First-principles data

| Crystal | Case | Functional | Remark | Result |
|---|---|---|---|---|
| O vacancy near the interface of SiO2 on relaxed Si0.25Ge0.75(001) | 0.1 Å into the Si0.25Ge0.75 from interface 1, total charge 0, reaction: Si-Si + H2O → Si-OH + H-Si | HISS + transition-state theory with a kT/h prefactor | one path at one site in one model; not checked against measurements | log10 of the zero-point-corrected forward rate per second (at 125 °C) -15.7; log10 of the zero-point-corrected forward rate per second (at 400 °C) -3.8; log10 of the zero-point-corrected reverse rate per second (at 125 °C) -14.3; log10 of the zero-point-corrected reverse rate per second (at 400 °C) -2.9 |
| regular O site near the interface between amorphous InGaZnO4 and amorphous SiO2 on top of it, model 2 | 6.6 Å into the amorphous InGaZnO4 from interface 1, total charge +1, reaction: O-H → H on another O, sought towards the channel's middle | r2SCAN + transition-state theory with a kT/h prefactor | one path at one site in one model; not checked against measurements | log10 of the zero-point-corrected forward rate per second (at 125 °C) 9.9; log10 of the zero-point-corrected forward rate per second (at 400 °C) 11.4; log10 of the zero-point-corrected reverse rate per second (at 125 °C) -12.8; log10 of the zero-point-corrected reverse rate per second (at 400 °C) -2.1 |
| Si dangling bond back-bonded to two Si and one O near the interface of the HfO2/SiO2/Si(001) stack | 0.6 Å into the Si from interface 1, the upper (001) face of Si against SiO2, total charge 0, reaction: Si• + HF → Si-F + H | HSE06 + transition-state theory with a kT/h prefactor | one path at one site in one model; the molecule starts bonded to another atom; the released atom ends up bonded, not free; not checked against measurements | log10 of the zero-point-corrected forward rate per second (at 125 °C) -7.8; log10 of the zero-point-corrected forward rate per second (at 400 °C) 0.9 |
| an O vacancy near the interface of amorphous Al2O3 on amorphous InGa3Zn2O8 | 2.6 Å into the amorphous InGa3Zn2O8 from interface 1, total charge +1, reaction: H in the O vacancy → the vacancy + H on a nearby anion | HISS + transition-state theory with a kT/h prefactor | one path at one site in one model; not checked against measurements | log10 of the zero-point-corrected forward rate per second (at 125 °C) -0.9; log10 of the zero-point-corrected forward rate per second (at 400 °C) 4.9 |
| normal Si-Si bond near the interface between SiO2 and Si0.75Ge0.25(001) strained to the Si lattice constant | 1.6 Å into the Si0.75Ge0.25 from interface 1, total charge 0, reaction: Si-Si + HF → Si-F + H-Si | HSE06 + transition-state theory with a kT/h prefactor | one path at one site in one model; not checked against measurements | log10 of the zero-point-corrected forward rate per second (at 125 °C) -12.4; log10 of the zero-point-corrected forward rate per second (at 400 °C) -1.9 |
| SiO2/Si(001) interface (model 3) | Si dangling bond (backed by three Si, a centre of the Pb family) near the interface, 0.9 Å into the Si from interface 1, total charge 0, reaction: Si• + H2 → Si-H + H | HISS + transition-state theory with a kT/h prefactor | one path at one site in one model; the released atom ends up bonded, not free; the same calculation in HSE06 missed its lab check | log10 of the zero-point-corrected forward rate per second (at 125 °C) 1.1; log10 of the zero-point-corrected forward rate per second (at 400 °C) 6.1; log10 of the zero-point-corrected reverse rate per second (at 125 °C) 8.5; log10 of the zero-point-corrected reverse rate per second (at 400 °C) 10.6 |
| O vacancy near the interface of orthorhombic Hf0.5Zr0.5O2(100) on amorphous SiO2 | 0.3 Å into the orthorhombic Hf0.5Zr0.5O2 from interface 1, total charge 0, reaction: the O vacancy + H2 → 2 H on its cations | RPBE + transition-state theory with a kT/h prefactor | one path at one site in one model; the bonds that change differ from those named; the reactants have a lower arrangement; not checked against measurements | log10 of the zero-point-corrected forward rate per second (at 125 °C) 0.4; log10 of the zero-point-corrected forward rate per second (at 400 °C) 5.7 |
| O vacancy near the interface of SiO2 on the polar faces of 4H-SiC | 0.4 Å into the amorphous SiO2 from interface 2, the C face, (000-1), of 4H-SiC against SiO2, total charge 0, reaction: Si-C + H2 → Si-H + H-C | HSE06 + transition-state theory with a kT/h prefactor | one path at one site in one model; not checked against measurements | log10 of the zero-point-corrected forward rate per second (at 125 °C) 2.3; log10 of the zero-point-corrected forward rate per second (at 400 °C) 6.9; log10 of the zero-point-corrected reverse rate per second (at 125 °C) -20.4; log10 of the zero-point-corrected reverse rate per second (at 400 °C) -6.6 |
| oxygen vacancy (V_O) close to the interface between amorphous HfO2 and amorphous InGaZnO4 | 1.0 Å into the amorphous InGaZnO4 from interface 1, total charge +1, reaction: H in the O vacancy → the vacancy + H on a nearby anion | HISS + transition-state theory with a kT/h prefactor | one path at one site in one model; may include a change elsewhere in the stack; not checked against measurements | log10 of the zero-point-corrected forward rate per second (at 125 °C) 3.9; log10 of the zero-point-corrected forward rate per second (at 400 °C) 7.8 |
| N3≡Ga• dangling bond near the Al2O3/Al0.25Ga0.75N(0001) interface | 0.9 Å into the Al0.25Ga0.75N from interface 1, the Ga face, (0001), of Al0.25Ga0.75N against Al2O3, total charge 0, reaction: Ga-H + H′2 → Ga-H′ + HH′ | HSE06 + transition-state theory with a kT/h prefactor | one path at one site in one model; not checked against measurements | log10 of the zero-point-corrected forward rate per second (at 125 °C) -0.7; log10 of the zero-point-corrected forward rate per second (at 400 °C) 5.1; log10 of the zero-point-corrected reverse rate per second (at 125 °C) -5.2; log10 of the zero-point-corrected reverse rate per second (at 400 °C) 2.4 |
| regular O atom near the interface of amorphous Al2O3 on β-Ga2O3(-201) | 3.4 Å into the amorphous Al2O3 from interface 2, total charge +1, reaction: O-H → H on another O, sought towards the channel's middle | r2SCAN + transition-state theory with a kT/h prefactor | one path at one site in one model; not checked against measurements | log10 of the zero-point-corrected forward rate per second (at 125 °C) 7.9; log10 of the zero-point-corrected forward rate per second (at 400 °C) 10.2 |
| oxygen vacancy (V_O) close to the interface between amorphous Al2O3 and amorphous InGaZn4O7 | 0.2 Å into the amorphous InGaZn4O7 from interface 2, total charge +1, reaction: H in the O vacancy → the vacancy + H on a nearby anion | HISS + transition-state theory with a kT/h prefactor | one path at one site in one model; may include a change elsewhere in the stack; not checked against measurements | log10 of the zero-point-corrected forward rate per second (at 125 °C) -9.2; log10 of the zero-point-corrected forward rate per second (at 400 °C) 0.0 |